DFT results

According to DFT-r2SCAN, the Ni-Rh compound Ni₃Rh [C2/m] has a bare conduction-electron plasma energy E_p of 6.12 eV, a minimum unscreened ħω_p over polarizations of 5.46 eV, a localised surface plasmon Q factor (−ε_1/ε_2) for 633 nm light of 0.55, an absorptance averaged over the solar spectrum in the opaque limit of 26 %, a luminous transmittance of a 10 nm thick film of 15 % and a width of the hyperbolic region of 0.00 eV. According to DFT-r2SCAN, the Sc-Rh-In compound Sc₅Rh₆In [Immm] has a mean atoms-in-molecules (AIM) charge on Sc of 1.58 e, a mean atoms-in-molecules (AIM) charge on Rh of -1.38 e and a mean atoms-in-molecules (AIM) charge on In of 0.37 e.